Calculated properties

With r2SCAN meta-GGA, we obtain for the Σ11 (113)[1-10] symmetric tilt grain boundary in rock-salt TiC (remark: not checked against measurements) an interfacial work of separation of 4.84 J/m².
Calculations on the reaction triazole → C2H2N3* + H* (by N-H scission, with the H going to the surface's N; triazole = 1,2,4-triazole) on clean TiN(100) (1.16 nm² periodic slab, gas held at 10 Pa) with transition-state theory on r2SCAN+rVV10 (remark: this method missed its lab check on sticking probabilities) yield an Arrhenius Ea of the reaction from the adsorbed state at 250 °C of 0.13 eV, a base-10 logarithm of the Arrhenius A factor for reaction from the adsorbed precursor state in s⁻¹ at 250 °C of 12.9, a log k (base 10, k in s⁻¹) for the surface reaction from the adsorbed state at 250 °C of 11.6, a lg(k_rev/s⁻¹), T = 250 °C of 9.4 and a log10 of the one-way (forward) rate per site in s⁻¹ at 250 °C, with no reverse reaction of 4.4.
With PBEsol on HSE06 geometries, we obtain for a B self-interstitial (B_i) in zincblende boron nitride (charge +2, spin 1/2, about C3v symmetry, nucleus: B with 4 N at 1.55 to 1.59 Å, 2.48 Å from the atom with the most spin) (remark: this charge is never the stable one) an isotropic ¹¹B hyperfine coupling constant of 18.0 MHz, an axial part b of the boron-11 hyperfine tensor (where A∥ = a + 2b) of 1.28 MHz, a boron-11 quadrupole coupling constant (QCC) of -0.42 MHz and a net spin within the atom's Voronoi cell of 0.018 electrons.
With r2SCAN+rVV10, we obtain for Hf0.5Zr0.5O2:Ga (6.25 cat%) in the monoclinic P21/c phase with compensating V_O on 1.56% of sites (Hf15Zr15Ga2O63 SQS supercell, one configuration, matched to the polar phase's (111) plane at +3% biaxial strain, own lowest-energy orientation) a Ga effective coordination number of 5.1, a mean bond length around Ga of 1.993 Å, a Hf effective coordination number of 6.6, a mean bond length around Hf of 2.125 Å, a Zr effective coordination number of 6.5 and a mean bond length around Zr of 2.135 Å.
With rev-vdW-DF2, we obtain for the reaction H2* → 2 H* on Si-terminated MnP-type RhSi(011) (axes b < a < c) (remark: this method missed its lab check; DFT didn't follow the whole path) an ETS − EIS, with the adsorbed reactant as initial state of 0.21 eV and a transition-state level on the energy profile, with the gas-phase reactant as zero of 0.16 eV.
Calculations on a single Ti self-diffusion hop by the vacancy mechanism in pentatitanium trisilicide (Ti5Si3) (space group P63/mcm, #193) (2.56 Å hop from the Ti 4d site to a symmetry-equivalent site, Δr = (0, 0, 0.5) in fractional coordinates) with RPBE (remark: not checked against measurements; not relaxed in its magnetic state) yield an activation barrier for the jump of 1.50 eV.
With PBEsol + Landauer transport, we obtain for the hcp Ru(0001) / Ta-terminated CuAl2-type Ta2Si(110) junction (sequence from the lowest layer up, 13:4 near-coincidence of surface cells, strains within 1.8%, 15° rotation between one crystal's close-packed rows and the next's) (remark: the same calculation in r2SCAN missed its lab check on sharp joins of pure metals; an idealized interface; may not be converged; a lower structure may exist) an areal resistance of 3.43 fΩ m², a 1 − T̄ for electrons incident from the lower Ru (T̄ = mean transmission probability) of 87.9 %, a mean reflection probability, electrons incident from upper Ta2Si of 49.4 % and a conductance per area from the Landauer formula of 0.2003 ×10¹⁵ S/m².
Calculations on an unsupported 2-cation-layer Hf0.5Zr0.5O2 (111) slab cleaved from the monoclinic P21/c phase (ordering: alternating Hf/Zr planes, surface substitution: O → 2 F, substitutions per face per cell: 4, cell area: 49 Å²) with HSE06 on r2SCAN+rVV10 geometries (remark: this method missed its lab check; it may have no barrier to the lower form; only metastable; the k-mesh can miss a band edge) yield an ionization energy (IE) from the bulk VBM to the higher of the two faces' vacuum levels of 10.97 eV and an ionisation energy from the bulk band edge (face with the lower vacuum level) of 10.95 eV.